Simulation summary

HCOOH* dissociating to HCO* + OH* on Rh(111) carrying 1.9 preadsorbed (Cp) per square nanometre (surface cell area 1.57 nm²) was studied in optB88-vdW//rev-vdW-DF2 (remark: the same calculation in rev-vdW-DF2 missed its lab check on clean surfaces' barriers; an adsorbed state may be short-lived), where its barrier height from the adsorbed reactant to the transition state equals 0.30 eV.
Within RPBE//rev-vdW-DF2, the conversion of surface-bound (CH3)3CNH2 to surface-bound CH3C(CH2)(CH3)NH2 and one H adatom on Ir(111) with acac preadsorbed at an areal density of 3.1 nm⁻² (1.61 nm² cell, acac: acetylacetonate) (remark: the layer rearranges into a higher form than its reference, and a lower one may exist; the layer has a lower arrangement that the search missed; the search may have missed a lower arrangement of the layer; the reactant is unbound in this method, so this means little) is found to have a barrier height from the adsorbed reactant to the transition state of 0.76 eV.
Within rev-vdW-DF2, H2* → 2 H* on PF3-precovered Ru(0001) (2.9 PF3/nm²) (surface cell area 1.02 nm²) (remark: this method missed its lab check on clean surfaces' barriers) is found to have a barrier height from the adsorbed reactant to the transition state of 0.04 eV, an Ea,rev (from separately adsorbed products) of 0.69 eV, an Ea,app (from the gas-phase reactant) of -0.49 eV and a transition-state energy relative to that on the clean surface, both referenced to the gas phase of -0.01 eV.